Calculated properties

formula, symmetry, method, remark, result, measured
Ti2Mn2BaO7, "Imm2, No. 44", r²SCAN+U, -, spontaneous polarisation 92.3 μC/cm²; switching barrier upper bound 33.4 meV/atom; polar well depth upper bound 33.4 meV/atom; ideal switching field upper bound 17.3 MV/cm; non-polar reference's energy above the crystal 33.4 meV/atom, -
CrAlSc2O6, "R3, No. 146", r²SCAN+U, -, spontaneous polarisation 82.6 μC/cm²; switching barrier upper bound 79.0 meV/atom; polar well depth upper bound 39.6 meV/atom; ideal switching field upper bound 47.1 MV/cm; non-polar reference's energy above the crystal 39.6 meV/atom, -
TiAlSr2S5, "Cmc21, No. 36", r²SCAN, -, spontaneous polarisation 34.1 μC/cm²; switching barrier upper bound 152 meV/atom; polar well depth upper bound 152 meV/atom; ideal switching field upper bound 80.1 MV/cm; non-polar reference's energy above the crystal 152 meV/atom, -
ZrSmF7, "P21, No. 4", r²SCAN, 4f levels left out, spontaneous polarisation 0.0 μC/cm²; switching barrier upper bound 1.1 meV/atom; polar well depth upper bound 1.1 meV/atom; non-polar reference's energy above the crystal 1.1 meV/atom, -
LiNa2K3TeO6, "Cc, No. 9", r²SCAN, -, spontaneous polarisation 12.1 μC/cm²; switching barrier upper bound 1.9 meV/atom; polar well depth upper bound 1.9 meV/atom; ideal switching field upper bound 4.4 MV/cm; non-polar reference's energy above the crystal 1.9 meV/atom, -
ordered Cd0.25Zn0.75O, "Pmn21, No. 31", r²SCAN, -, spontaneous polarisation 79.2 μC/cm²; switching barrier upper bound 66.3 meV/atom; polar well depth upper bound 66.3 meV/atom; ideal switching field upper bound 20.1 MV/cm; non-polar reference's energy above the crystal 66.3 meV/atom, -
WSrON2, "Pca21, No. 29", r²SCAN, -, spontaneous polarisation 88.9 μC/cm²; switching barrier upper bound 31.7 meV/atom; polar well depth upper bound 31.7 meV/atom; ideal switching field upper bound 7.3 MV/cm; non-polar reference's energy above the crystal 31.7 meV/atom, -
ordered W0.75Mo0.25Se2, "P-6m2, No. 187", r²SCAN+rVV10, -, spontaneous polarisation 0.0 μC/cm², -
rhombohedral CsGeCl3, "R3m, No. 160", r²SCAN+rVV10, -, spontaneous polarisation 22.5 μC/cm²; switching barrier upper bound 19.7 meV/atom; polar well depth upper bound 19.7 meV/atom; ideal switching field upper bound 7.4 MV/cm; non-polar reference's energy above the crystal 19.7 meV/atom, "spontaneous polarisation 15 μC/cm² (perovskite, 298 K, may be a minimum value from hysteresis loops)"
WCa2O5, "C2, No. 5", r²SCAN, -, spontaneous polarisation 33.4 μC/cm²; switching barrier upper bound 29.2 meV/atom; polar well depth upper bound 29.2 meV/atom; ideal switching field upper bound 15.0 MV/cm; non-polar reference's energy above the crystal 29.2 meV/atom, -
Ho4Ba3O9, "R32, No. 155", r²SCAN, -, spontaneous polarisation 0.0 μC/cm², -
TiGa2CoO6, "R3, No. 146", r²SCAN+U, -, spontaneous polarisation 114 μC/cm²; switching barrier upper bound 121 meV/atom, -
alpha-AgSbS2, C2/c, r²SCAN, -, spontaneous polarisation 0.0 μC/cm², -
NASICON-type Zr2Na4Si3O12, -, r²SCAN, -, spontaneous polarisation 0.0 μC/cm², -
GaAl3N4, Pmn21, r²SCAN, -, spontaneous polarisation 135 μC/cm²; switching barrier upper bound 169 meV/atom; polar well depth upper bound 169 meV/atom; ideal switching field upper bound 41.4 MV/cm; non-polar reference's energy above the crystal 169 meV/atom, -
Na2UF6, P-3, r²SCAN+U, -, spontaneous polarisation 0.0 μC/cm², -
BaNaB9O15, "R3c, No. 161", r²SCAN, -, spontaneous polarisation 11.2 μC/cm²; switching barrier upper bound 10.7 meV/atom; polar well depth upper bound 10.7 meV/atom; ideal switching field upper bound 19.7 MV/cm; non-polar reference's energy above the crystal 10.7 meV/atom, -
BiCuW2O8, P-1, r²SCAN, -, spontaneous polarisation 0.0 μC/cm², -
NiBaF4, "Cmc21, No. 36", r²SCAN+U, -, spontaneous polarisation 8.0 μC/cm²; switching barrier upper bound 8.3 meV/atom; polar well depth upper bound 8.3 meV/atom; ideal switching field upper bound 19.2 MV/cm; non-polar reference's energy above the crystal 8.3 meV/atom, spontaneous polarisation 6.7 μC/cm²
LaKSiSe4, "P21, No. 4", r²SCAN+rVV10, -, spontaneous polarisation 7.1 μC/cm²; switching barrier upper bound 2.0 meV/atom; polar well depth upper bound 2.0 meV/atom; ideal switching field upper bound 2.5 MV/cm; non-polar reference's energy above the crystal 2.0 meV/atom, -
Mg3MnSe4, Pmn21, r²SCAN+rVV10, -, spontaneous polarisation 51.1 μC/cm²; switching barrier upper bound 45.8 meV/atom; polar well depth upper bound -16.5 meV/atom; ideal switching field upper bound 20.0 MV/cm; non-polar reference's energy above the crystal 38.8 meV/atom, -
TiLaO2N, "P21, No. 4", r²SCAN, -, spontaneous polarisation 17.2 μC/cm²; switching barrier upper bound 39.3 meV/atom; polar well depth upper bound 39.3 meV/atom; ideal switching field upper bound 45.8 MV/cm; non-polar reference's energy above the crystal 39.3 meV/atom, -
HgCs2I4, "P21/m, No. 11", r²SCAN+rVV10, -, spontaneous polarisation 0.0 μC/cm², -
CrPS4, "C2/m, No. 12", r²SCAN+rVV10, -, spontaneous polarisation 0.0 μC/cm², -
BiAgY2O6, "R3, No. 146", r²SCAN, -, spontaneous polarisation 87.6 μC/cm²; switching barrier upper bound 193 meV/atom; polar well depth upper bound 63.7 meV/atom; ideal switching field upper bound 98.1 MV/cm; non-polar reference's energy above the crystal 63.7 meV/atom, -
C12H8Br2N4Ni, Fdd2, r²SCAN+rVV10, -, spontaneous polarisation 0.0 μC/cm²; switching barrier upper bound 0.4 meV/atom; polar well depth upper bound 0.4 meV/atom; non-polar reference's energy above the crystal 0.4 meV/atom, -
MnAg3F7, "Cm, No. 8", r²SCAN+U, -, spontaneous polarisation 12.0 μC/cm²; switching barrier upper bound 13.3 meV/atom, -
ZrCaO3, "Pbam, No. 55", r²SCAN, -, spontaneous polarisation 0.0 μC/cm², -
Ba2YScTe5, Cmc21, r²SCAN+rVV10, -, spontaneous polarisation 24.3 μC/cm²; switching barrier upper bound 57.3 meV/atom; polar well depth upper bound 57.3 meV/atom; ideal switching field upper bound 44.3 MV/cm; non-polar reference's energy above the crystal 57.3 meV/atom, -
MgCd2O3, Cmc21, r²SCAN, -, spontaneous polarisation 64.5 μC/cm²; switching barrier upper bound 18.5 meV/atom; polar well depth upper bound 6.0 meV/atom; ideal switching field upper bound 12.3 MV/cm; non-polar reference's energy above the crystal 6.0 meV/atom, -
wurtzite MgSe, "P63mc, No. 186", r²SCAN+rVV10, -, spontaneous polarisation 50.6 μC/cm²; switching barrier upper bound 47.7 meV/atom; polar well depth upper bound 40.4 meV/atom; ideal switching field upper bound 20.1 MV/cm; non-polar reference's energy above the crystal 40.4 meV/atom, -
Nb2Ca2O7, "Cmc21, No. 36", r²SCAN, -, spontaneous polarisation 35.6 μC/cm²; switching barrier upper bound 25.5 meV/atom; polar well depth upper bound 25.5 meV/atom; ideal switching field upper bound 13.5 MV/cm; non-polar reference's energy above the crystal 25.5 meV/atom, -